Ag (110) [Fm$\bar{3}$m]/RbSmS$_{2}$ (10$\bar{1}$4) [R$\bar{3}$m] was studied in r2SCAN+rVV10, where its shortest interatomic distance across the interface equals 2.54 angstrom and its interfacial dipole equals 1.36 eV.

Within r2SCAN+rVV10, Pnma YCuS2(101) on Fd-3m Si(100), fit 2 is found to have a shortest interatomic distance across the interface of 2.21 angstrom and an interfacial dipole of -0.636 eV.

Within r2SCAN+rVV10, P63/mmc C(0001) on Cccm SrGa2Te4(110), fit 2 is found to have a shortest interatomic distance across the interface of 3.52 angstrom and an interfacial dipole of -0.329 eV.

Ba$_{2}$Nb$_{5}$O$_{9}$ (001) [P4/mmm]/IrF$_{3}$ (10$\bar{1}$1) [R$\bar{3}$c] was studied in r2SCAN+rVV10, where its shortest interatomic distance across the interface equals 1.96 angstrom and its interfacial dipole equals -5.21 eV.

Within r2SCAN+rVV10, MnPd (001) [P4/mmm]/CuAlO$_{2}$ (01$\bar{1}$2) [R$\bar{3}$m] is found to have a shortest interatomic distance across the interface of 2.04 angstrom and an interfacial dipole of 0.838 eV.

Within r2SCAN+rVV10, Fm-3m Co2FeAl(111) on Fm-3m HfO2(111) is found to have a shortest interatomic distance across the interface of 1.93 angstrom.

P63/mmc CuS(0001) on I4/mcm W5Si3(110) was studied in r2SCAN+rVV10, where its shortest interatomic distance across the interface equals 2.35 angstrom.

Within r2SCAN+rVV10, Nb (110) [Im$\bar{3}$m]/OsP$_{2}$ (101) [Pnnm] is found to have a shortest interatomic distance across the interface of 2.43 angstrom and an interfacial dipole of -0.133 eV.

Within r2SCAN+rVV10, Hf$_{2}$Si (001) [I4/mcm]/AlP (110) [F$\bar{4}$3m] is found to have a shortest interatomic distance across the interface of 2.52 angstrom and an interfacial dipole of -0.518 eV.

Within r2SCAN+rVV10, MnGa (101) [P4/mmm]/CaAl$_{4}$O$_{7}$ (100) [C2/c] is found to have a shortest interatomic distance across the interface of 2.03 angstrom and an interfacial dipole of 1.68 eV.

P63/mmc C(0001) on Pm-3m RbCaF3(100) was studied in r2SCAN+rVV10, where its shortest interatomic distance across the interface equals 3.10 angstrom and its interfacial dipole equals -0.0948 eV.

Au (111) [Fm$\bar{3}$m]/AgInTe$_{2}$ (110) [I$\bar{4}$2d], coincidence cell 2 was studied in r2SCAN+rVV10, where its shortest interatomic distance across the interface equals 2.69 angstrom and its interfacial dipole equals 0.630 eV.

Within r2SCAN+rVV10, Au (100) [Fm$\bar{3}$m]/KO (010) [Cmce] is found to have a shortest interatomic distance across the interface of 3.05 angstrom and an interfacial dipole of 2.63 eV.

NbSe$_{2}$ (0001) [P6$_{3}$/mmc]/FeAs$_{2}$ (001) [Pnnm] was studied in r2SCAN+rVV10, where its shortest interatomic distance across the interface equals 2.32 angstrom and its interfacial dipole equals 1.26 eV.

Within r2SCAN+rVV10, SrNiF$_{6}$ (10$\bar{1}$0) [R$\bar{3}$m]/CaPtO$_{3}$ (010) [Cmcm] is found to have a shortest interatomic distance across the interface of 1.85 angstrom and an interfacial dipole of 5.76 eV.

Within r2SCAN+rVV10, TaN (10$\bar{1}$0) [P$\bar{6}$2m]/CoSn (0001) [P6/mmm] is found to have a shortest interatomic distance across the interface of 1.86 angstrom.

NbN (10$\bar{1}$0) [P$\bar{6}$m2]/CuScS$_{2}$ (11$\bar{2}$0) [P3m1] was studied in r2SCAN+rVV10, where its shortest interatomic distance across the interface equals 1.76 angstrom and its interfacial dipole equals 0.878 eV.

Within r2SCAN+rVV10, Pm-3m TbMg(111) on Fm-3m HfO2(111), fit 2 is found to have a shortest interatomic distance across the interface of 2.18 angstrom and an interfacial dipole of -0.467 eV.

Within r2SCAN+rVV10, Al$_{4}$C$_{3}$ (0001) [R$\bar{3}$m]/Ge (100) [Fd$\bar{3}$m] is found to have a shortest interatomic distance across the interface of 2.23 angstrom and an interfacial dipole of -1.11 eV.

ZrSiSe (001) [P4/nmm]/Cu$_{2}$CdGeTe$_{4}$ (110) [I$\bar{4}$2m] was studied in r2SCAN+rVV10, where its shortest interatomic distance across the interface equals 2.40 angstrom and its interfacial dipole equals -0.0310 eV.

Within r2SCAN+rVV10, Al (110) [Fm$\bar{3}$m]/TlCl (110) [Pm$\bar{3}$m] is found to have a shortest interatomic distance across the interface of 2.33 angstrom and an interfacial dipole of 0.437 eV.

TaN (100) [Fm$\bar{3}$m]/NdOBr (001) [P4/nmm] was studied in r2SCAN+rVV10, where its shortest interatomic distance across the interface equals 3.00 angstrom and its interfacial dipole equals 0.00619 eV.

LaGa$_{2}$ (10$\bar{1}$2) [P6/mmm]/SrZrO$_{3}$ (100) [Pm$\bar{3}$m], coincidence cell 2 was studied in r2SCAN+rVV10, where its shortest interatomic distance across the interface equals 2.51 angstrom and its interfacial dipole equals 0.548 eV.

I-42d ZnSiAs2(100) on Fd-3m MgAl2O4(100) was studied in r2SCAN+rVV10, where its shortest interatomic distance across the interface equals 1.62 angstrom.

VNi$_{3}$ (101) [I4/mmm]/Ba$_{2}$ZnAs$_{2}$ (110) [Ibam] was studied in r2SCAN+rVV10, where its shortest interatomic distance across the interface equals 2.27 angstrom and its interfacial dipole equals 3.16 eV.

TiN (100) [Fm$\bar{3}$m]/TiS$_{2}$ (0001) [P$\bar{3}$m1] was studied in r2SCAN+rVV10, where its shortest interatomic distance across the interface equals 2.56 angstrom and its interfacial dipole equals -3.08 eV.

Within r2SCAN+rVV10, NiAl (110) [Pm$\bar{3}$m]/Rb$_{2}$Te (110) [Fm$\bar{3}$m], coincidence cell 2 is found to have a shortest interatomic distance across the interface of 2.66 angstrom and an interfacial dipole of 2.53 eV.

Within r2SCAN+rVV10, Pt (100) [Fm$\bar{3}$m]/CrN (100) [Fm$\bar{3}$m] is found to have a shortest interatomic distance across the interface of 2.09 angstrom and an interfacial dipole of 2.09 eV.

Fm-3m Rh(110) on F-43m ZnS(110) was studied in r2SCAN+rVV10, where its shortest interatomic distance across the interface equals 2.21 angstrom and its interfacial dipole equals -0.380 eV.

TiN (100) [Fm$\bar{3}$m]/LuNiSb (100) [F$\bar{4}$3m], coincidence cell 4 was studied in r2SCAN+rVV10, where its shortest interatomic distance across the interface equals 1.87 angstrom and its interfacial dipole equals -0.886 eV.

Rb$_{2}$S$_{3}$ (010) [Cmc2$_{1}$]/Cu$_{2}$ZnSnS$_{4}$ (001) [I$\bar{4}$] was studied in r2SCAN+rVV10, where its shortest interatomic distance across the interface equals 2.24 angstrom.

Within r2SCAN+rVV10, TaN (10$\bar{1}$0) [P$\bar{6}$m2]/Nd$_{2}$O$_{2}$Se (0001) [P$\bar{3}$m1] is found to have a shortest interatomic distance across the interface of 1.94 angstrom and an interfacial dipole of 2.32 eV.